## C20H14F4O4 (space group P-1)
r²SCAN+rVV10 results
formation energy: -0.4 eV per atom

## LaAgAuGe2 (space group I-4m2)
r2SCAN meta-GGA results
formation energy: -0.6 eV per atom

## ZrCo3P2 (space group C2/m)
r2SCAN meta-GGA results
formation energy: -0.8 eV per atom

## LaCu2GeN (space group Cmcm)
r2SCAN meta-GGA results
formation energy: -0.6 eV per atom